First-principles data

crystal & system & functional & remark & result \\
\hline
gas-phase reaction [Al(tBu)3]2 → 2 Al(tBu)3 & - & ωB97M(2)//PBE0-D3(BJ) & the dimer is a loose pair & dissociation enthalpy at 298 K 39.1 kJ mol⁻¹ \\
gas-phase reaction [LiEt]2 → 2 LiEt & - & r²SCAN-D4//PBE0-D3(BJ) & - & dissociation enthalpy at 298 K 194.7 kJ mol⁻¹ \\
gas-phase reaction [Mg(SiMe3)2]2 → 2 Mg(SiMe3)2 & - & r²SCAN-D4//PBE0-D3(BJ) & not checked against measurements & dissociation enthalpy at 298 K 87.4 kJ mol⁻¹ \\
the gas-phase reaction [GaMe2(OH)]2 → 2 GaMe2(OH) & - & ωB97M(2)//PBE0-D3(BJ) & not checked against measurements & dissociation enthalpy at 298 K 176.8 kJ mol⁻¹ \\
gas-phase reaction [Hf(OMe)4]2 → 2 Hf(OMe)4 & - & r²SCAN-D4//PBE0-D3(BJ) & not checked against measurements & dissociation enthalpy at 298 K 138.8 kJ mol⁻¹ \\
the gas-phase reaction [In(NMe2)]2 → 2 In(NMe2) & - & r²SCAN-D4//PBE0-D3(BJ) & not checked against measurements & dissociation enthalpy at 298 K 114.7 kJ mol⁻¹ \\
gas-phase reaction W2Cl10 → 2 WCl5 & - & r²SCAN+rVV10//PBE0-D3(BJ) & not checked against measurements; spin-orbit coupling is treated only roughly; a ground state's spin is unsure & enthalpy of dissociation at 298 K 69.8 kJ mol⁻¹ \\
gas-phase reaction [WO2Cl2]2 → 2 WO2Cl2 & - & ωB97M-V//PBE0-D3(BJ) & not checked against measurements & dissociation enthalpy at 298 K 60.2 kJ mol⁻¹; Gibbs energy change on reaction at 298 K and 1 bar 2 kJ mol⁻¹; Gibbs energy change on reaction at 500 K and 1 bar -40 kJ mol⁻¹; Gibbs energy change on reaction at 700 K and 1 bar -82 kJ mol⁻¹ \\
gas-phase reaction [GaMeCl2]2 → 2 GaMeCl2 & - & CCSD(T)//PBE0-D3(BJ) & - & dissociation enthalpy at 298 K 100.9 kJ mol⁻¹ \\
gas-phase reaction [InH]2 → 2 InH & - & r²SCAN-D4//PBE0-D3(BJ) & not checked against measurements & dissociation enthalpy at 298 K 130.4 kJ mol⁻¹ \\
the gas-phase reaction [LiF]2 → 2 LiF & - & ωB97M-V//PBE0-D3(BJ) & - & dissociation enthalpy at 298 K 250.4 kJ mol⁻¹; Gibbs energy change on reaction at 298 K and 1 bar 209 kJ mol⁻¹; Gibbs energy change on reaction at 500 K and 1 bar 181 kJ mol⁻¹; Gibbs energy change on reaction at 700 K and 1 bar 153 kJ mol⁻¹ \\
gas-phase reaction [Nb(OEt)5]2 → 2 Nb(OEt)5 & - & ωB97M(2)//PBE0-D3(BJ) & not checked against measurements & dissociation enthalpy at 298 K 158.3 kJ mol⁻¹ \\
gas-phase reaction [NbF5]2 → 2 NbF5 & - & ωB97M(2)//PBE0-D3(BJ) & not checked against measurements & dissociation enthalpy at 298 K 97.3 kJ mol⁻¹ \\
gas-phase reaction [Sc(SMe)3]2 → 2 Sc(SMe)3 & - & ωB97M(2)//PBE0-D3(BJ) & not checked against measurements & dissociation enthalpy at 298 K 285.1 kJ mol⁻¹ \\
gas-phase reaction [HfCl4]2 → 2 HfCl4 & - & PBE0-D3(BJ) & not checked against measurements & dissociation enthalpy at 298 K 33.8 kJ mol⁻¹; entropy change of the reaction at 298 K and 1 bar 153 J/(mol K) \\
gas-phase reaction [Zn(acac)2]2 → 2 Zn(acac)2 & acac: acetylacetonato & PBE0-D3(BJ) & not checked against measurements; the dimer is a loose pair & dissociation enthalpy at 298 K 50.5 kJ mol⁻¹; entropy change of the reaction at 298 K and 1 bar 202 J/(mol K) \\